wurtzite AlN in P63mc, Zn on Al's site next to a vacancy of Al, in its lowest form at each charge
functional: DD-r2SCAN
remark: the spin is unsure; not checked against measurements
minimum eigenvalue of the elastic dipole tensor P(q = -1), electron chemical potential at the VBM (positive for a defect that expands the host): 5.1 eV
elastic dipole tensor, middle principal component, q = -1, E_F at VBM, positive if the defect expands the lattice: 14.7 eV
largest eigenvalue of the defect force-dipole tensor at charge -1, with the Fermi level at the valence band edge (positive when the defect expands the lattice): 15.3 eV

4H-silicon carbide, Al_{Si}–Al_{Si} complex, energetically preferred configuration in each charge state
functional: r2SCAN
remark: the pair may not be bound; not checked against measurements
minimum eigenvalue of the elastic dipole tensor P(q = -2), electron chemical potential at the VBM (positive for a defect that expands the host): 8.3 eV
elastic dipole tensor, middle principal component, q = -2, E_F at VBM, positive if the defect expands the lattice: 8.5 eV
largest eigenvalue of the defect force-dipole tensor at charge -2, with the Fermi level at the valence band edge (positive when the defect expands the lattice): 15.4 eV